Ni₃Si₄(001) surface in C2/m, #12, thickness t = 9.0 Å by r²SCAN+rVV10 → surface energy σ 1.90 J m⁻²
Co₂C(001) surface in Pnnm, #58, thickness t = 7.1 Å by PET-OMat-S (machine-learned potential) → surface energy σ 2.50 J m⁻²
YNiAu(001) surface in P2₁/c, #14, thickness t = 13.7 Å by DFT-LDA (remark: doubtful: it includes the strain energy of another functional's geometry) → surface energy σ 1.94 J m⁻²
Mo₂Ru₃Ni(112̄0) surface in P3m1, #156, thickness t = 5.4 Å by r²SCAN+rVV10 → surface energy σ 3.20 J m⁻²
ZrNiAuAl(101̄0) surface in P3̄m1, #164, thickness t = 7.4 Å by PET-MAD-S 1.6 (machine-learned potential) → surface energy σ 2.12 J m⁻²
Sr2PdCuAs2 in P-6m2, (11-20) surface, 8.4 Å film by HSEsol (remark: doubtful: it includes the strain energy of another functional's geometry) → surface energy σ 1.04 J m⁻²
Rh₂Si(100) surface in Pnma, #62, thickness t = 5.4 Å by PET-OMAD-S (machine-learned potential) → surface energy σ 2.48 J m⁻²
Zr₄RhGa(100) surface in I422, #97, thickness t = 6.6 Å by DFT-LDA (remark: doubtful: it includes the strain energy of another functional's geometry) → surface energy σ 2.15 J m⁻²